Calculated properties

amorphous multicomponent oxide with In, Ga and Zn cations in a mole ratio of 3:2:1, H atom (neighbours Ga at 1.68 Å (which has 3 O), Ga at 1.79 Å (3 O); nearest O at 2.64 and 2.69 Å) at an O vacancy holding one H (charge +1; as H on metal; the missing O was bonded to 2 In and 2 Ga; nearest metals Ga at 1.8 Å, Ga at 2.1 Å, In at 2.5 Å, In at 2.6 Å and In at 3.6 Å)
functional: r2SCAN meta-GGA
remark: such values missed their lab check, which had only other elements; a learned potential made the glass
quadrupole coupling C_Q of ²H: 0.051 MHz
field-gradient asymmetry η: 0.68

amorphous indium-gallium oxide (1:5 In:Ga), H atom (of a hydroxyl; nearest O at 0.992 and 1.77 Å; its O has Ga at 1.91 Å (which has 4 O), Ga at 1.95 Å (5 O)) at interstitial H (charge +1; as a hydroxyl; nearest metals Ga at 2.3 Å, Ga at 2.5 Å, Ga at 2.6 Å, Ga at 2.7 Å and Ga at 2.9 Å)
functional: LAK on r2SCAN geometries
remark: such values missed their lab check, which had only other elements; a learned potential made the glass
quadrupole coupling C_Q of ²H: 0.211 MHz
field-gradient asymmetry η: 0.08

amorphous indium-gallium oxide (1:2 In:Ga), H atom (neighbours Ga at 1.72 Å (which has 4 O), Ga at 1.75 Å (4 O); nearest O at 2.48 and 2.54 Å) at an O vacancy holding one H (charge -1; as H on metal; the missing O was bonded to 1 In and 3 Ga; nearest metals Ga at 1.7 Å, Ga at 1.9 Å, Ga at 2.2 Å, In at 2.5 Å and Ga at 3.4 Å)
functional: HSE06 on r2SCAN geometries
remark: such values missed their lab check, which had only other elements; a learned potential made the glass; it may ionize in a larger cell; metals trap two of the electrons, and in HSE06 such forms are almost never as stable as charge +1
quadrupole coupling C_Q of ²H: 0.086 MHz
field-gradient asymmetry η: 0.04